Simulation summary

| Formula | Symmetry | Case | Functional | Remark | Result |
|---|---|---|---|---|---|
| sodium magnesium copper fluoride NaMgCuF<sub>6</sub> | P312 | (11-20) slab, 10.3 Å thick film | r²SCAN+rVV10 | doubtful: the run may have ended in a false, metastable or unconverged electronic or spin state | magnetic moment 0.11 μ_B/atom |
| cadmium tin oxide CdSnO<sub>3</sub> | Pnma | (001) slab, 11.0 Å thick film | GGA-PBEsol | - | E<sub>surf</sub> 1.23 J m⁻² |
| V-Ru-Zn compound VRu<sub>2</sub>Zn | Fm-3m | point defect Va<sub>V</sub><sup>0</sup>, 32 atoms/cell | HSE | - | DOS within ~0.4 eV of E<sub>F</sub> 0.646 states/eV per atom |
| Au-In compound Au<sub>2</sub>In<sub>3</sub> | P6<sub>3</sub>/mmc | - | mBEEF | - | volume per atom 22.8 Å3/atom |
| strontium calcium oxide SrCaO<sub>2</sub> | P4/mmm | - | GGA-PBEsol | - | volume per atom 15.3 Å3/atom |
| corundum-type Ga<sub>2</sub>O<sub>3</sub> | - | point defect Ta<sub>Ga</sub>, 1 of 16 replaced | r²SCAN | doubtful: the run may have ended in a false, metastable or unconverged electronic or spin state | length of lattice vector a 5.029 Å; c-axis length 13.57 Å; average nearest-neighbor distance at the 6-coordinate dopant site 2.080 Å; per-atom volume change ΔV/V<sub>0</sub> 2.776 % |
| calcium magnesium antimonide CaMgSb<sub>2</sub> | - | film, in (100) orientation,, ~9 Å slab cut parallel to {100} of the tetragonal parent structure, with Cd occupying the outermost Mg sites | HISS | - | theoretical band-gap energy 0.47 eV |
| In<sub>4</sub>Se<sub>3</sub>S | Pm | two-dimensional crystal, number of layers: 1 | HSE06+D3 | - | theoretical band-gap energy 2.42 eV |
| Ti-Ta-Mn compound Ti<sub>3</sub>TaMn<sub>2</sub> | - | film, in (101) orientation,, around 11 Å in thickness, indices relative to the ordered structure's axes, outermost Mn exchanged for Cr | GGA-PBEsol | - | magnetic moment 0.19 μ_B/atom |
| C15 PuRh<sub>2</sub> | - | point defect Va<sub>Pu</sub><sup>0</sup>, 24 atoms/cell | HSE | - | DOS within ~0.4 eV of E<sub>F</sub> 0.744 states/eV per atom; spin polarization P close to the Fermi level 51.59 %; total magnetization of the cell 32.35 μ_B; maximum site-projected spin moment 4.826 μ_B |
| PbHgSSe | P3m1 | point defect Sb<sub>Pb</sub>, 11.1% Sb substitution | r²SCAN | - | length of lattice vector a 4.322 Å; c-axis length 7.058 Å; average nearest-neighbor distance at the 3-coordinate dopant site 2.544 Å; per-atom volume change ΔV/V<sub>0</sub> -0.127 % |
| molybdenum sulfide Mo<sub>3</sub>S<sub>4</sub> | R-3 | point defect B<sub>S</sub> (4-fold site), 1 of 16 replaced | r²SCAN | - | ΔE<sub>sub</sub> 3.31 eV |